Computed values

r2SCAN-L gives C2A (space group Ima2) (element: Al) a mean ²⁷Al NMR shielding constant of 557 ppm and a spread of aluminum-27 magnetic shielding constants over Al sites of 65 ppm.